First-principles data

| formula | symmetry | system | theory | remark | electron effective mass [electron masses] | experiment |
|---|---|---|---|---|---|---|
| Cd3In2GeO8 | Cm | - | DFT-LDA | doubtful: the gap is so narrow that the bands may be inverted | 0.13 | - |
| MoSeTe | - | two-dimensional structure | WC | doubtful | 0.64 | - |
| orthorhombic ZnGeN2 | Pna2_1 | -2% isotropic strain within the (001) plane | PBE+D3 | - | 0.18 | - |
| trigonal Mo4S5Se3 | P3m1 | +2.4% isotropic strain within the (0001) plane | PBE+D3(BJ) | doubtful: the gap is so narrow that the bands may be inverted | 0.74 | - |
| rhombohedral Ga5AlP2As4 | R3 | - | GGA-PBEsol | - | 0.10 | - |
| SnCdSe2 | - | two-dimensional structure | GGA-PBEsol | - | 0.31 | - |
| orthorhombic HfSnO4 | Pmc2_1 | - | GLLB-SC | - | 0.67 | - |
| β-Si3N4 | P63/m | at 5 GPa | GFN1-xTB (tight binding) | - | 1.25 | Si3N4 (amorphous): electron mass 0.5 m_e (film, approximate value) |
| rhombohedral GaCdInO4 | R3m | - | r²SCAN | - | 0.20 | - |
| t-ZrO2 | - | - | optB88-vdW | - | 0.82 | - |
| tetragonal ZrSi5N8 | I-4 | +1.5% isotropic strain within the (001) plane | GFN1-xTB (tight binding) | - | 4.53 | - |
| Al4HfTiO10 | Amm2 | +2.4% biaxial strain in the (001) plane | r²SCAN | doubtful | 3.66 | - |
| rhombohedral Al2PAs | R3m | - | GGA-PBE | - | 0.35 | - |
| monoclinic Li2TaSbN4 | C2/m | - | GGA-PBE | - | 0.80 | - |
| monoclinic MgCd2ZnTe4 | Cm | - | GGA-PBE | - | 0.09 | - |
| trigonal MgCdZnO3 | P3m1 | - | GGA-PBE | - | 0.21 | - |